First-principles data

At the GGA-PBEsol level, ZnGaAlSe4 (#82) shows a compression modulus of 42 GPa.
At the WC level, iron monoantimonide (#194) (NM calculation) shows a DOS within ~0.4 eV of EF of 1.282 states/eV per atom.